Simulation summary

Q: What does r2SCAN+rVV10//rev-vdW-DF2 give for the reaction Ni(PF3)4(g) + Si2Cl6(g) + 3 H2(g) → NiSi2(s) + 4 PF3(g) + 6 HCl(g) (remark: this method missed its lab check, putting depositions too far uphill)?
A: The ΔG at 400 °C with each gas at 1 bar is 0.57 eV.